Compound, Symmetry, Case, Method, Remark, Result
RuCo3Si4, "R3, No. 146", "+1.5% biaxial strain in the (0001) plane, other dimensions held", PBE, -, computed band gap 0.00 eV
W2Mo, "P-3m1, No. 164", +1.5% biaxial strain in the (0001) plane, PET-MAD-S 1.6 (machine-learned potential), without LO-TO splitting, highest zone-center phonon frequency 192 cm⁻¹
lithium bismuthate, "R-3, No. 148", on the lattice of LiNbO3, SevenNet-0+D3(BJ) (machine-learned potential), without LO-TO splitting, highest zone-center phonon frequency 613 cm⁻¹
As3Se2S, "P-3m1, No. 164", at 20 GPa, r2SCAN, -, density of states within about 0.2 eV of the Fermi level 0.400 states/eV per atom